the reaction CH2C(CH)O* + O* → CH2C(C)O* + OH* on Ru(10-11) was studied in optB88-vdW//rev-vdW-DF2 (remark: the same calculation in rev-vdW-DF2 missed its lab check), where its activation barrier from the separately adsorbed reactants equals 1.37 eV.